- amorphous Si3N4 with 4.3 NH2 and 4.3 NH per nm², reaction [C5H7O2]* + Mo(NMe2)4 → NMe2* + [C5H7O2]Mo(NMe2)3 (Mo(NMe2)4 = tetrakis(dimethylamido)molybdenum) at a full inhibitor layer of acetylacetone (enol) (bound by Hacac + NH2* → C5H7O2* + NH3; 3.4 per nm²), 1.16 nm² cell, gas at 10 Pa: transition-state theory on HSE06-D3(BJ)//r2SCAN+rVV10 (remark: not checked against measurements; from a constrained structure, not a true saddle; its edge-sharing tetrahedra may be unusually reactive; one patch of a glass that a learned potential made; the final products' energy is unknown; the slab has a lower form; with estimated vibrations) log10 of the net rate per site in s⁻¹ at 150 °C, ignoring competing reactions -65.7, log10 of the net rate per site in s⁻¹ at 250 °C, ignoring competing reactions -53.7, log10 of the net rate per site in s⁻¹ at 350 °C, ignoring competing reactions -45.5
- an isolated pair of neutral Si and Lu atoms, lowest electronic state found, relative to the separate atoms: scalar-relativistic PBE0 (remark: not checked against measurements) pair potential V(r) at r = 1.2 Å 48.17 eV, pair potential V(r) at r = 1.3 Å 30.95 eV, pair potential V(r) at r = 1.4 Å 19.93 eV, pair potential V(r) at r = 1.5 Å 12.76 eV, pair potential V(r) at r = 1.6 Å 7.996 eV, pair potential V(r) at r = 1.8 Å 2.485 eV